DFT results

Task: estimate the r²SCAN molecular dynamics result for one impact of a neutral 25 eV Ar atom on α-cristobalite SiO2(101) with 2.4 –O–Si(CH₃)₃ and 2.4 OH per nm² (incident along the normal, on a line that passes 1.79 Å from H 0.4 Å above the top and 1.19 Å from H 0.1 Å below the top, slab at 0 K) (remark: not checked against measurements; a longer run might end differently; one trajectory, not a mean).
Answer: number of the slab's bonds left broken (between the atoms that remain, after relaxing) 0.00 and number of new bonds in the slab (between the atoms that remain, after relaxing) 0.00

Q: What does r²SCAN molecular dynamics give for one impact of a neutral 5 eV H atom on rearranged form of bare β-Si3N4(0001) (incident along the normal, on a line that passes 1.78 Å from N 0.8 Å below the top and 0.46 Å from Si 1.9 Å below the top, slab at 0 K) (remark: not checked against measurements; one trajectory, not a mean)?
A: The number of the slab's bonds left broken is 0.00.

Task: estimate the r²SCAN molecular dynamics result for one impact of a neutral 35 eV Ar atom on Mo(110) with 0.5 ML O in threefold hollows, (2×1) (impinging along the normal 0.1 Å from the top atom (O), path 0.10 Å from O raised 1.1 Å above the top and 1.65 Å from Mo at the top, 0 K substrate) (remark: not checked against measurements; one trajectory, not a mean).
Answer: number of the slab's bonds left broken (between the atoms that remain, after relaxing) 4 and number of new bonds in the slab (between the atoms that remain, after relaxing) 6

Task: estimate the r²SCAN molecular dynamics result for one impact of a neutral 50 eV Ar atom on clean Si(100)-p(2×2) with buckled dimers (normal-incidence trajectory, lateral offset 1.31 Å from Si (0.7 Å below top) and 0.90 Å from Si (1.4 Å below top), T = 0 K) (remark: not checked against measurements; the slab is thin for this impact; not converged with the k-mesh; one trajectory, not a mean).
Answer: number of the slab's bonds left broken (between the atoms that remain, after relaxing) 15 and number of new bonds in the slab (between the atoms that remain, after relaxing) 25